{"compound": "monoclinic HfO2", "space_group": "P21/c", "system": "Cu on Hf's site, net spin 1 μB at charge 0 and 2 μB at charge -1, in a metastable form at charge 0", "method": "HISS", "remark": "the same atoms are lower as another defect; may be a broken-symmetry spin state; the spin is unsure; such values missed their lab check", "structural relaxation energy of the q = 0 state from the atomic positions of the q = -1 state [eV]": 1.23, "S (q = 0, from the q = -1 geometry)": 37, "1D effective phonon energy ħΩ, charge 0, 0/-1 CCD [meV]": 28, "structural relaxation energy of the q = -1 state from the atomic positions of the q = 0 state [eV]": 1.34, "S (q = -1, from the q = 0 geometry)": 38, "1D effective phonon energy ħΩ, charge -1, 0/-1 CCD [meV]": 30}
{"compound": "amorphous In-Zn oxide (In:Zn = 1:3)", "system": "H atom (neighbours Zn at 1.62 Å (which has 4 O), In at 1.96 Å (5 O); nearest O at 2.60 and 2.70 Å; H at 2.18 Å) at an O vacancy holding two H (charge 0; as two H on metals; the missing O was bonded to 1 In and 3 Zn; nearest metals Zn at 2.1 Å, Zn at 2.1 Å, Zn at 2.3 Å, In at 2.3 Å and Zn at 3.2 Å)", "method": "HSE06 on r²SCAN geometries", "remark": "such values missed their lab check, which had only other elements; a learned potential made the glass", "NQCC C_Q for ²H [MHz]": 0.061, "electric field gradient asymmetry parameter": 0.46}
{"compound": "F adatom on bare TiN(100)", "method": "RPBE", "remark": "not checked against measurements; the program warned about an electronic state", "adsorption energy referenced to the isolated gas-phase atom (negative if bound) [eV]": -5.140}
{"compound": "Si diffusion along the Σ9 (221)[1-10] STGB in fcc Cu", "method": "r²SCAN", "remark": "this method missed its lab check", "migration energy of the Si–vacancy pair on Cu sites along [1-10] [eV]": 0.59, "migration energy of the Si–vacancy pair on Cu sites along [11-4] [eV]": 0.84, "diffusion barrier of the Si interstitial or interstitialcy along [1-10] [eV]": 0.49, "diffusion barrier of the Si interstitial or interstitialcy along [11-4] [eV]": 0.72}
{"compound": "wurtzite CdS", "space_group": "P63mc", "system": "Ag on Cd's site", "method": "DD-RSH-CAM", "Ag–S nearest-neighbour bond length for charge +1 [angstrom]": 2.41, "off-center displacement of Ag (charge state +1) [angstrom]": 0.82, "Ag–S nearest-neighbour bond length for charge 0 [angstrom]": 2.47, "off-center displacement of Ag (charge state 0) [angstrom]": 0.02, "Ag–S nearest-neighbour bond length for charge -1 [angstrom]": 2.56, "off-center displacement of Ag (charge state -1) [angstrom]": 0.05}
{"compound": "neutral K atom interacting with a neutral Ir atom in vacuum", "system": "pair energy minus the sum of the isolated-atom energies, lowest state found", "method": "scalar-relativistic r²SCAN", "remark": "not checked against measurements", "potential energy of interaction with the atoms 0.3 Å apart [eV]": 8392.5, "potential energy of interaction with the atoms 0.35 Å apart [eV]": 5626.3, "potential energy of interaction with the atoms 0.4 Å apart [eV]": 3880.7, "potential energy of interaction with the atoms 0.45 Å apart [eV]": 2732.2, "potential energy of interaction with the atoms 0.5 Å apart [eV]": 1970.6, "potential energy of interaction with the atoms 0.6 Å apart [eV]": 1095.8}
{"compound": "AlN(0001) with three OH and one H2O per four outermost Al atoms, one on each", "system": "surface O atom (bonded to H and Al; accepting an H bond from O, donating an H bond to Cl; level with the adsorbate-free surface's top heavy atom) beside intact adsorbed HfCl4, 1.00 nm⁻² coverage", "method": "r²SCAN ΔSCF on r²SCAN+rVV10 geometries", "remark": "its lab check passed, but had no case like this; the slab has an unscreened polarization field; the surface is metastable, as it has a lower form; the slab's own field lowers the top's lines by roughly 0.55 eV against the substrate's; at best metastable, as a reacted form is lower; a bond of the surface opens", "O 1s core ionization energy (relative to the vacuum level of the surface with no adsorbate, calibrated using one experimental peak) [eV]": 536.18}
{"compound": "an O vacancy with added N near the interface of amorphous Al2O3 on amorphous InGaZn4O7", "system": "6.4 Å into the amorphous InGaZn4O7 from interface 1", "method": "HSE06", "remark": "one site in one model; a metastable level; the glass itself may hold the carrier; includes a wider rearrangement of the stack; this method missed its lab check", "+1/0 CTL referenced to the VBM of amorphous InGaZn4O7 [eV]": 2.04}
{"compound": "the reaction Rh(CH2CHCHCH2)(Cp)* → Rh(CH2CHCCH2)(Cp)* + H* on Rh(211)", "method": "optB88-vdW//rev-vdW-DF2", "remark": "the same calculation in rev-vdW-DF2 missed its lab check", "activation energy from the adsorbed reactant [eV]": 1.13, "apparent activation barrier, referenced to the gas-phase reactant [eV]": -2.66}
{"compound": "Si–O bond cleavage in Si(OSiH3)3-OH (a cluster model of SiO2) by aqueous NH2OH attacking through its O atom", "system": "extra explicit waters: 3, etchant: 1 M, mechanism: associative", "method": "ωB97M-V/SMD//B3LYP-D4", "remark": "this method missed its lab check", "gas-phase electronic contribution to the activation free energy at 25 °C [kJ mol⁻¹]": -4.9, "solvation part of ΔG_act (continuum model, T = 25 °C) [kJ mol⁻¹]": 10.9, "ΔZPVE term in ΔG‡ (25 °C) [kJ mol⁻¹]": 10.0, "thermal enthalpy part of the Gibbs energy barrier at 25 °C [kJ mol⁻¹]": -2.7, "−TΔS contribution to ΔG‡ at 25 °C [kJ mol⁻¹]": 63.7}
{"compound": "interstitial H near the interface of Al2O3 on As-terminated In0.5Ga0.5As(001)", "system": "1.2 Å into the In0.5Ga0.5As from interface 2, the lower As-terminated (001) face of In0.5Ga0.5As against Al2O3, bonded to 1 As at charge +1, bonded to 1 As at charge -1", "method": "TASK", "remark": "one site in one model; includes a wider rearrangement of the stack; the same calculation in HSE06 missed its lab check", "defect effective U parameter centered on charge state 0 [eV]": -0.73}
{"compound": "a-Ga-Zn-O (cation ratio Ga:Zn = 5:1)", "system": "Ga atom (bonded to 5 O; 3.50 Å from the defect) at an O vacancy holding one H (charge +1; as H on metal; the missing O was bonded to 3 Ga; nearest metals Ga at 1.8 Å, Ga at 2.0 Å, Ga at 2.0 Å, Zn at 3.2 Å and Ga at 3.4 Å)", "method": "HSE06 on r²SCAN geometries", "remark": "such values missed their lab check; a learned potential made the glass; includes a lasting rearrangement of the glass", "⁷¹Ga C_Q [MHz]": 37.6}
{"compound": "wurtzite ZnO with Cd on 8.33% of the cation sites", "system": "stress-free, one quasi-random Zn44Cd4O48 cell, single domain", "method": "HSE06", "remark": "not checked against measurements", "elastic tensor component C11 [GPa]": 204, "elastic tensor component C12 [GPa]": 118, "elastic tensor component C13 [GPa]": 103, "elastic tensor component C33 [GPa]": 207, "elastic tensor component C44 [GPa]": 40}
{"compound": "third transition state in the aqueous cleavage of the Si-Si bond of Si(SiH3)(OH)2-SiH3 (a cluster model of silicon) by OH⁻", "system": "3 further explicit waters, etchant at 1 mol/L, associative path; at this point: H transfer", "method": "ωB97M-V/SMD//B3LYP-D4", "IAO partial charge of the central Si [e]": 1.51, "leaving-silicon IAO charge [e]": -0.07}
{"compound": "interstitial Ru in OSG (SiCOH) (a quarter of bridging linkages CH2)", "system": "+2 charge state, Fermi level at the middle of the gap, averaged over supercells using the most stable site in each", "method": "PBEsol on r²SCAN geometries", "remark": "not checked against measurements; the glass is a bond-switching model", "solution energy relative to bulk Ru [eV]": 8.63, "solution energy relative to a free Ru atom [eV]": 0.86}
{"compound": "reduced-density amorphous InGaZnO4 (ρ = 5.53 g cm⁻³)", "system": "O atom (bonded to 1 In, 2 Ga and 1 Zn at 1.87 to 2.22 Å), undefected host, quenched structure no. 1", "method": "r²SCAN with semicore states", "remark": "such values missed their lab check; a learned potential made the glass", "oxygen-17 quadrupolar coupling C_Q [MHz]": -2.67}
{"compound": "TiN(001)/a-SiO2/TiN(001) (+1.7 O/nm²)", "system": "mean line of the regular Si atoms 3 to 5.5 Å from the metal in the amorphous SiO2 in a stack", "method": "r²SCAN ΔSCF", "remark": "one small model of the interface; the oxide's binding energies are probably too high", "binding energy of the silicon 2p core level from the Fermi energy, calibrated using one experimental line [eV]": 103.73}
{"compound": "OH-terminated a-WO3 (4.1 OH/nm²) as a model for tungsten native oxide", "system": "reaction Hf(NMe2)4 → HfC8H24N4(H2)* (in which the surface's O-H bond parts, with what it took from the surface in brackets; Hf(NMe2)4 = tetrakis(dimethylamido)hafnium) at a full inhibitor layer of (dimethylamino)trimethylsilane (bound by SiMe3(NMe2) + H* → SiC3H9* + C2H7N; 2.7 per nm²), less one molecule per cell,, 10 Pa gas pressure, 1.46 nm² cell", "method": "transition-state theory on rev-vdW-DF2//r²SCAN+rVV10", "remark": "not checked against measurements; an unconfirmed saddle; one patch of a glass that a learned potential made; with estimated vibrations", "Arrhenius activation energy referenced to the adsorbed state at 250 °C [eV]": 1.40, "lg(k/s⁻¹) for the reaction starting from the adsorbed state, 250 °C": -3.9, "log10 of the backward rate constant (s⁻¹) at 250 °C": 4.7, "log10 of forward reaction events per site per second at 250 °C, disregarding the reverse reaction": -13.8}
{"compound": "elementary step SiF3* → SiF2* + F* at the Co/Si-terminated (100) surface of CoSi", "method": "harmonic transition-state theory on rev-vdW-DF2", "remark": "this method missed its lab check on barriers", "log10 of the rate constant of the forward reaction in s⁻¹ at 200 °C": 5.7, "log10 of the rate constant of the forward reaction in s⁻¹ at 300 °C": 6.9, "log10 of the rate constant of the forward reaction in s⁻¹ at 400 °C": 7.7, "log10 of the reverse rate coefficient in s⁻¹ per surface site at 300 °C, for unit coverages of the reacting species": 10.8}
{"compound": "initially clean Ir(111) after adsorption of 3.9 Br atoms per nm²", "system": "cell area 0.76 nm²", "method": "r²SCAN+rVV10", "average net Bader charge of Br adatoms in fcc hollows, each bound to 3 Ir [e]": -0.25, "mean length of the bonds from added Br in a face-centred cubic (fcc) hollow to its 3 Ir neighbours [angstrom]": 2.623}
{"compound": "the gas-phase reaction SnH3(hmds) → SnH2 + SiMe3(NHSiMe3)", "system": "hmds: bis(trimethylsilyl)amido", "method": "CCSD(T)//PBE0-D3(BJ)", "remark": "not checked against measurements", "reaction enthalpy at 298 K [kJ mol⁻¹]": 82.6}
{"compound": "the gas-phase reaction Ru(tmm)(CO)2 + Si(OOH)(OSiH3)3 → RuH(OOSi(OSiH3)3)(tmm)(CO)2", "system": "second reactant: a molecular model of a hydroperoxide; surface modeled: silica; tmm: trimethylenemethane", "method": "PBE0-D3(BJ)//ωB97X-D3(BJ)", "remark": "not checked against measurements; the pair has a much lower bound form, so the molecule may stay on the site instead; a species has a lower, rearranged form", "enthalpy of reaction at 298 K [kJ mol⁻¹]": 14.2}
{"compound": "am-Ga2O3", "system": "Ga atom (bonded to 5 O; 3.55 Å from the defect) at interstitial H (charge -1; as H on metal; nearest metals Ga at 1.5 Å, Ga at 2.3 Å, Ga at 3.0 Å, Ga at 3.4 Å and Ga at 3.5 Å)", "method": "LAK on r²SCAN geometries", "remark": "such values missed their lab check; a learned potential made the glass; usually not the lowest form at this charge; includes a lasting rearrangement of the glass", "⁷¹Ga C_Q [MHz]": 20.4}
{"compound": "ruthenium", "system": "diffusion of the Si_Ru-V_Ru complex, path: the lowest for long-range travel", "method": "PBEsol", "diffusion energy barrier [eV]": 1.86}